Calculated properties

compound & space group & theory & result \\
\hline
SrCa$_6$Zn$_2$ & C2/m, No. 12 & r²SCAN & mean Bader charge on strontium atoms 1.11 e; mean Bader charge on calcium atoms 0.82 e; mean Bader charge on zinc atoms -3.01 e \\
BaB2Br8 & C2/c & r2SCAN+rVV10 & mean Bader charge on barium atoms 1.58 e; mean Bader charge on boron atoms 1.50 e; mean Bader charge on bromine atoms -0.57 e \\
Ba$_2$Cu$_7$Al$_{12}$ & P$\bar{6}$, No. 174 & r²SCAN & mean Bader charge on barium atoms 1.09 e; mean Bader charge on copper atoms -2.04 e; mean Bader charge on aluminum atoms 1.01 e \\
Ge$_{13}$Si$_{18}$P & Pm, No. 6 & r²SCAN & mean Bader charge on germanium atoms -0.20 e; mean Bader charge on silicon atoms 0.22 e; mean Bader charge on phosphorus atoms -1.36 e \\
C21H15NS2 & P-1 & r2SCAN+rVV10 & mean Bader charge on carbon atoms 0.00 e; mean Bader charge on hydrogen atoms 0.06 e; mean Bader charge on nitrogen atoms -1.25 e; mean Bader charge on sulfur atoms 0.20 e \\
MgTiCoIr & F$\bar{4}$3m, No. 216 & r²SCAN & mean Bader charge on magnesium atoms 1.59 e; mean Bader charge on titanium atoms 1.47 e; mean Bader charge on cobalt atoms -0.71 e; mean Bader charge on iridium atoms -2.36 e \\
ScMoAl & Amm2, No. 38 & r²SCAN & mean Bader charge on scandium atoms 1.47 e; mean Bader charge on molybdenum atoms -1.51 e; mean Bader charge on aluminum atoms 0.04 e \\
VMoRh2 & P4/mmm & r²SCAN & mean Bader charge on vanadium atoms 1.08 e; mean Bader charge on molybdenum atoms 0.55 e; mean Bader charge on rhodium atoms -0.82 e \\
C$_{13}$H$_{12}$N$_2$O$_2$ & P$\bar{1}$, No. 2 & r2SCAN+rVV10 & mean Bader charge on carbon atoms 0.31 e; mean Bader charge on hydrogen atoms 0.06 e; mean Bader charge on oxygen atoms -1.12 e; mean Bader charge on nitrogen atoms -1.24 e \\
Nb$_3$Br$_8$ & P$\bar{3}$m1, No. 164 & r2SCAN+rVV10 & mean Bader charge on niobium atoms 1.44 e; mean Bader charge on bromine atoms -0.54 e \\
Ca2Cu4InGa3 & P-4m2 & r²SCAN & mean Bader charge on calcium atoms 1.42 e; mean Bader charge on copper atoms -0.53 e; mean Bader charge on indium atoms -0.02 e; mean Bader charge on gallium atoms -0.24 e \\
ZrNbIn2 & P4/mmm & r²SCAN & mean Bader charge on zirconium atoms 1.09 e; mean Bader charge on niobium atoms 0.20 e; mean Bader charge on indium atoms -0.64 e \\
NiGaCm$_3$S$_7$ & P6$_3$, No. 173 & r²SCAN & mean Bader charge on nickel atoms 0.82 e; mean Bader charge on gallium atoms 1.32 e; average QTAIM charge on Cm 1.89 e; mean Bader charge on sulfur atoms -1.11 e \\
Na$_3$Si$_{17}$ & Fd$\bar{3}$m, No. 227 & r²SCAN & mean Bader charge on sodium atoms 0.84 e; mean Bader charge on silicon atoms -0.15 e \\
PtCu$_5$Au$_4$ & P4/mmm, No. 123 & r²SCAN & mean Bader charge on platinum atoms -0.46 e; mean Bader charge on copper atoms 0.37 e; mean Bader charge on gold atoms -0.34 e \\
RuIrCuSi & F$\bar{4}$3m, No. 216 & r²SCAN & mean Bader charge on ruthenium atoms -0.30 e; mean Bader charge on iridium atoms -0.99 e; mean Bader charge on copper atoms 0.32 e; mean Bader charge on silicon atoms 0.97 e \\
Zr$_2$WMn$_3$ & R$\bar{3}$m, No. 166 & r²SCAN & mean Bader charge on zirconium atoms 1.33 e; mean Bader charge on tungsten atoms -1.04 e; mean Bader charge on manganese atoms -0.54 e \\
CmVS3 & Pnma & r²SCAN & average QTAIM charge on Cm 1.86 e; mean Bader charge on vanadium atoms 1.50 e; mean Bader charge on sulfur atoms -1.12 e \\
Mg$_4$TaPt$_5$ & P4/mmm, No. 123 & r²SCAN & mean Bader charge on magnesium atoms 1.62 e; mean Bader charge on tantalum atoms 1.34 e; mean Bader charge on platinum atoms -1.56 e \\
Li4Y3UTe8 & R-3m & r2SCAN+rVV10 & mean Bader charge on lithium atoms 0.91 e; mean Bader charge on yttrium atoms 1.86 e; mean Bader charge on uranium atoms 1.69 e; mean Bader charge on tellurium atoms -1.36 e \\
Zr3CoN & Cmcm & r²SCAN & mean Bader charge on zirconium atoms 1.33 e; mean Bader charge on cobalt atoms -2.07 e; mean Bader charge on nitrogen atoms -1.93 e \\
Y$_2$Pt$_4$Zn$_3$ & Cmce, No. 64 & r²SCAN & mean Bader charge on yttrium atoms 1.83 e; mean Bader charge on platinum atoms -1.18 e; mean Bader charge on zinc atoms 0.36 e \\
NiS & P63/m & r²SCAN & mean Bader charge on nickel atoms 0.55 e; mean Bader charge on sulfur atoms -0.55 e \\
Gd$_3$OSF$_5$ & Pm, No. 6 & r²SCAN & mean Bader charge on gadolinium atoms 2.24 e; mean Bader charge on oxygen atoms -1.36 e; mean Bader charge on sulfur atoms -1.32 e; mean Bader charge on fluorine atoms -0.81 e \\